When SnHf$_3$O$_8$ (C2/c) is calculated with r2SCAN, the decomposition energy (negative if stable) is 36 meV atom⁻¹. When NbTaNa$_2$Te$_4$ (P$\bar{6}$m2) is calculated with r2SCAN+rVV10 (remark: with spin-orbit coupling), the decomposition energy (negative if stable) is 32 meV atom⁻¹. We ran r2SCAN+D4 on Bi$_2$Hg$_3$Sb$_2$ (R$\bar{3}$m) and found that its decomposition energy (negative if stable) is 40 meV atom⁻¹ and its DOS(E$_F$) is 0.29 per eV per atom. When Zn$_{13}$Mg$_{10}$Cu$_2$Te$_{24}$ (Pm) is calculated with r2SCAN, the decomposition energy (negative if stable) is 31 meV atom⁻¹. When Sn$_2$Cd$_3$TeI$_4$Br$_4$ (P$\bar{3}$m1) is calculated with r2SCAN+rVV10, the decomposition energy (negative if stable) is 35 meV atom⁻¹. We ran r2SCAN+rVV10 on Sn$_2$In$_3$Cu$_3$Pt$_2$Hf$_5$ (R3m) and found that its decomposition energy (negative if stable) is 35 meV atom⁻¹ and its cohesive energy is 5.42 eV atom⁻¹. When Fe$_3$MnSr$_2$As$_4$ (P4$_2$/mcm) is calculated with r2SCAN, the decomposition energy (negative if stable) is 33 meV atom⁻¹ and the DOS(E$_F$) is 0.10 per eV per atom. When sodium lanthanum titanate (Pmn2$_1$) is calculated with r2SCAN, the decomposition energy (negative if stable) is 23 meV atom⁻¹. We ran r2SCAN+rVV10 on germanium selenide (P2$_1$3) and found that its decomposition energy (negative if stable) is 64 meV atom⁻¹. When Ta$_2$Hf$_2$Y$_3$LaN$_{10}$ (Pm) is calculated with r2SCAN, the decomposition energy (negative if stable) is 25 meV atom⁻¹. When Hg$_{30}$GdLiSe$_8$S$_{24}$ (Cm) is calculated with r2SCAN+rVV10, the decomposition energy (negative if stable) is 60 meV atom⁻¹. When Au$_2$Zr$_3$C$_2$ (R$\bar{3}$m) is calculated with r2SCAN (remark: with spin-orbit coupling), the decomposition energy (negative if stable) is 48 meV atom⁻¹.